Simulation summary

formula & system & method & remark & barrier height from the adsorbed reactant to the transition state [eV] & reverse barrier height, E$_{b}$,rev, from products at infinite separation on the surface [eV] & saddle-point energy with respect to the gaseous reactant [eV] \\
\hline
reaction H2* → 2 H* on Ru(0001) precovered with 1.3 PhEt per nm² & 1.59 nm² cell, PhEt: ethylbenzene & optB88-vdW//rev-vdW-DF2 & the same calculation in rev-vdW-DF2 missed its lab check on clean surfaces' barriers & 0.08 & 0.73 & -0.33 \\